CH4 adsorbed on the Al/Rh-terminated RhAl(110) surface was studied in rev-vdW-DF2, where its zero-point energy change on adsorption equals 0.01 eV, its net Bader charge on the adsorbate equals -0.03 e, its work function change on adsorption (one adsorbate per 1.01 nm²) equals -0.07 eV and its highest harmonic wavenumber of the adsorbate equals 3054 cm-1.
C2H6 adsorbed on Al-terminated Al3Ta(110) was studied in rev-vdW-DF2, where its zero-point energy change on adsorption equals 0.01 eV, its net Bader charge on the adsorbate equals -0.05 e, its work function change on adsorption (one adsorbate per 1.4 nm²) equals -0.05 eV and its highest harmonic wavenumber of the adsorbate equals 3007 cm-1.
Within rev-vdW-DF2, CH3C(NH)NH2 adsorbed on the Co (0001) facet is found to have a zero-point energy change on adsorption of 0.04 eV, a net Bader charge on the adsorbate of -0.34 e, a work function change on adsorption (one adsorbate per 0.85 nm²) of -1.45 eV and a highest harmonic wavenumber of the adsorbate of 3405 cm-1.
PF3 adsorbed on Si-terminated CoSi2(111) was studied in rev-vdW-DF2, where its zero-point energy change on adsorption equals 0.06 eV, its net Bader charge on the adsorbate equals -0.12 e, its work function change on adsorption (one adsorbate per 1.12 nm²) equals 0.09 eV and its highest harmonic wavenumber of the adsorbate equals 810 cm-1.
MoO2Br adsorbed on the Mo (321) facet was studied in rev-vdW-DF2 (remark: some starts fell apart, so it may be short-lived), where its zero-point energy change on adsorption equals 0.02 eV, its net Bader charge on the adsorbate equals -1.90 e, its work function change on adsorption (one adsorbate per 1.11 nm²) equals 0.17 eV and its highest harmonic wavenumber of the adsorbate equals 498 cm-1.
SiCl3CH3 adsorbed on Si-terminated IrSi(011) (axes b < a < c) was studied in rev-vdW-DF2, where its zero-point energy change on adsorption equals 0.01 eV, its net Bader charge on the adsorbate equals -0.01 e, its work function change on adsorption (one adsorbate per 1.57 nm²) equals -0.12 eV and its highest harmonic wavenumber of the adsorbate equals 3034 cm-1.
Within rev-vdW-DF2, Hhfac adsorbed on Ru(0001) (Hhfac: hexafluoroacetylacetone (enol)) is found to have a zero-point energy change on adsorption of -0.04 eV, a net Bader charge on the adsorbate of -1.03 e, a work function change on adsorption (one adsorbate per 1.59 nm²) of 0.14 eV and a highest harmonic wavenumber of the adsorbate of 3046 cm-1.
SiF2I2 adsorbed on Ni/Si-terminated NiSi(111) was studied in rev-vdW-DF2, where its zero-point energy change on adsorption equals 0.02 eV, its net Bader charge on the adsorbate equals 0.04 e, its work function change on adsorption (one adsorbate per 1.16 nm²) equals -0.15 eV and its highest harmonic wavenumber of the adsorbate equals 920 cm-1.
Within rev-vdW-DF2, CH3CH(CH3)NCHCHNC(CH2)CH3 adsorbed on the Al/Ni-terminated NiAl(110) surface is found to have a zero-point energy change on adsorption of -0.01 eV, a net Bader charge on the adsorbate of -1.72 e, a work function change on adsorption (one adsorbate per 1.64 nm²) of -0.83 eV and a highest harmonic wavenumber of the adsorbate of 3034 cm-1.
C2H6 adsorbed on the Al/Sc-terminated Al3Sc(111) surface was studied in rev-vdW-DF2, where its zero-point energy change on adsorption equals 0.01 eV, its net Bader charge on the adsorbate equals -0.08 e, its work function change on adsorption (one adsorbate per 1.16 nm²) equals -0.28 eV and its highest harmonic wavenumber of the adsorbate equals 3012 cm-1.
O2 on the Mo/Si-terminated (110) surface of tetragonal MoSi2 was studied in rev-vdW-DF2 (remark: some starts fell apart, so it may be short-lived), where its zero-point energy change on adsorption equals 0.05 eV, its net Bader charge on the adsorbate equals -1.25 e, its work function change on adsorption (one adsorbate per 1.25 nm²) equals 0.37 eV and its highest harmonic wavenumber of the adsorbate equals 716 cm-1.
SiH2Br2 adspecies on the Si termination of tetragonal WSi2(112) was studied in rev-vdW-DF2, where its zero-point energy change on adsorption equals 0.01 eV, its net Bader charge on the adsorbate equals -0.01 e, its work function change on adsorption (one adsorbate per 1.24 nm²) equals -0.20 eV and its highest harmonic wavenumber of the adsorbate equals 2204 cm-1.
CF2CCHC(CF2)OH adsorbed on Al-terminated θ-CuAl2(001) was studied in rev-vdW-DF2 (remark: some starts fell apart, so it may be short-lived), where its zero-point energy change on adsorption equals -0.05 eV, its net Bader charge on the adsorbate equals -2.99 e, its work function change on adsorption (one adsorbate per 1.83 nm²) equals 0.60 eV and its highest harmonic wavenumber of the adsorbate equals 3157 cm-1.
Within rev-vdW-DF2, SiH3I adsorbed on δ-Ni2Si(100) (b < a < c setting) with Ni termination is found to have a zero-point energy change on adsorption of -0.04 eV, a net Bader charge on the adsorbate of 0.03 e, a work function change on adsorption (one adsorbate per 1.05 nm²) of -0.35 eV and a highest harmonic wavenumber of the adsorbate of 2147 cm-1.
Within rev-vdW-DF2, cyclo[CH(SiH3)CHCHCHCH] adsorbed on Si/Ti-terminated C54-TiSi2(131) (axes a < b < c) is found to have a zero-point energy change on adsorption of -0.05 eV, a net Bader charge on the adsorbate of -1.56 e, a work function change on adsorption (one adsorbate per 1.11 nm²) of -0.22 eV and a highest harmonic wavenumber of the adsorbate of 3109 cm-1.
CH3CH(CH3)NCHCHNC(CH2)CH3 adsorbed on the Al/Co-terminated CoAl(110) surface was studied in rev-vdW-DF2, where its zero-point energy change on adsorption equals -0.02 eV, its net Bader charge on the adsorbate equals -1.80 e, its work function change on adsorption (one adsorbate per 1.6 nm²) equals -0.80 eV and its highest harmonic wavenumber of the adsorbate equals 3028 cm-1.
adsorbed MoO2I2 on Si-terminated Mo3Si(110) was studied in rev-vdW-DF2, where its zero-point energy change on adsorption equals 0.02 eV, its net Bader charge on the adsorbate equals -2.49 e, its work function change on adsorption (one adsorbate per 1.35 nm²) equals 0.27 eV and its highest harmonic wavenumber of the adsorbate equals 619 cm-1.
adsorbed MoOCl3 on Si-terminated Mo5Si3(110) was studied in rev-vdW-DF2 (remark: a bond is so stretched that an adsorbate may be little more than its pieces), where its zero-point energy change on adsorption equals 0.04 eV, its net Bader charge on the adsorbate equals -1.81 e, its work function change on adsorption (one adsorbate per 1.01 nm²) equals 0.76 eV and its highest harmonic wavenumber of the adsorbate equals 685 cm-1.
vtms adsorbed on Cu(111) (vtms: vinyltrimethylsilane, SiC5H12) was studied in rev-vdW-DF2, where its zero-point energy change on adsorption equals -0.01 eV, its net Bader charge on the adsorbate equals -0.09 e, its work function change on adsorption (one adsorbate per 0.9 nm²) equals -0.89 eV and its highest harmonic wavenumber of the adsorbate equals 3045 cm-1.
Within rev-vdW-DF2, BH3 adsorbed on the Ir (211) facet (remark: some starts fell apart, so it may be short-lived) is found to have a zero-point energy change on adsorption of 0 eV, a net Bader charge on the adsorbate of -0.06 e, a work function change on adsorption (one adsorbate per 1.09 nm²) of -0.18 eV and a highest harmonic wavenumber of the adsorbate of 1955 cm-1.
AlH3(N(CH3)3)/Ni(111) was studied in rev-vdW-DF2, where its zero-point energy change on adsorption equals 0.01 eV, its net Bader charge on the adsorbate equals 0.77 e, its work function change on adsorption (one adsorbate per 0.85 nm²) equals -2.82 eV and its highest harmonic wavenumber of the adsorbate equals 3042 cm-1.
ZrF4 adsorbed on Si-terminated ZrSi2(021) (axes c < a < b) was studied in rev-vdW-DF2, where its zero-point energy change on adsorption equals 0.02 eV, its net Bader charge on the adsorbate equals -0.60 e, its work function change on adsorption (one adsorbate per 0.92 nm²) equals 0.60 eV and its highest harmonic wavenumber of the adsorbate equals 638 cm-1.
Within rev-vdW-DF2, SiI3CH3 adsorbed on Si-terminated NbSi2(10-12) (remark: an adsorbed state has a lower form, perhaps behind a barrier) is found to have a zero-point energy change on adsorption of 0.01 eV, a net Bader charge on the adsorbate of 0.02 e, a work function change on adsorption (one adsorbate per 1.53 nm²) of -0.89 eV and a highest harmonic wavenumber of the adsorbate of 3037 cm-1.
CH4 adsorbed on Si-terminated PtSi(011) (axes b < a < c) was studied in rev-vdW-DF2, where its zero-point energy change on adsorption equals 0.02 eV, its net Bader charge on the adsorbate equals -0.02 e, its work function change on adsorption (one adsorbate per 1.58 nm²) equals -0.02 eV and its highest harmonic wavenumber of the adsorbate equals 3053 cm-1.